First-principles data

r2SCAN gives the (100) VFePt2 surface in Pmmn, orthorhombic (t_film = 8.6 Å) (remark: doubtful) a net magnetic moment μ of 0.39 μ_B/atom.
optB88-vdW predicts that the (10-10) surface of Ca6Pd2Ge in P-62m (6.7 Å film) has a density of states within about 0.2 eV of the Fermi energy of 0.984 states/eV per atom.
r2SCAN gives Ir on the Ni site (Ir_Ni) in Pd6NiCu in P4/mmm, tetragonal (1/4 substitution) a density of states within about 0.4 eV of the Fermi energy of 1.079 states/eV per atom, a degree of spin polarisation around E_F of -34.04 %, a total spin moment m_s of the cell of 10.75 Bohr magnetons and a maximum site-projected spin moment of 1.140 Bohr magnetons.
LDA predicts that Ga on the Al site (Ga_Al) (site 3 of 4) in CaY3Al8 in R3m, rhombohedral (1/32 substitution) has a density of states within about 0.4 eV of the Fermi energy of 0.541 states/eV per atom.